Calculated properties

Task: estimate the PBEsol ΔSCF on r2SCAN+rVV10 geometries result for a surface Zn atom (bonded to 3 O, and to Cl of the adsorbate; 3.4 Å below the adsorbate-free surface's top heavy atom) beside intact adsorbed BCl3 on amorphous InGaZnO4 with 6.9 OH per nm² (coverage 0.86 per nm²) (remark: its lab check passed, but had no case like this; one small patch, and a learned potential made the glass; the surface is metastable, as it has a lower form; its calibration, in a metal, may not carry over; a bond of the surface opens).
Answer: Zn 2p3/2 core-level binding energy (CLBE, from the surface's pre-adsorption vacuum level, aligned to one measured peak) 1026.20 eV